Calculated properties

Within LDA, a two-dimensional structure of NbS2H is found to have an IP of 6.9 eV.